First-principles data

Crystal	System	Method	Remark	Result
amorphous InGaZnO4	O atom (bonded to 2 In, 1 Ga and 1 Zn; 3.59 Å from the defect) at interstitial H (charge -1; as a hydroxyl; nearest metals Ga at 2.5 Å, Ga at 2.7 Å, In at 2.8 Å, Ga at 3.2 Å and Zn at 3.2 Å)	r2SCAN	not checked against measurements; a learned potential made the glass; it may ionize in a larger cell; metals trap two of the electrons, and in HSE06 such forms are almost never as stable as charge +1; includes a lasting rearrangement of the glass; without the cell's charged background, about 0.2 eV higher per unit of positive charge; with the core hole its sign may differ	initial-state ΔBE(O 1s) vs. the O mean in the defect-free film 0.33 eV; ΔE_B(O 1s, initial state) with respect to the same site in the defect-free cell 0.09 eV
amorphous In-Ga-Zn-O (In:Ga:Zn = 1:3:6)	O atom (bonded to 1 In, 1 Ga and 2 Zn at 1.87 to 2.24 Å) (the higher in coupling of 2 such), quenched sample no. 3, free of defects	r2SCAN	such values missed their lab check; a learned potential made the glass	C_Q(¹⁷O) 2.81 MHz; asymmetry parameter of the nuclear quadrupole interaction 0.50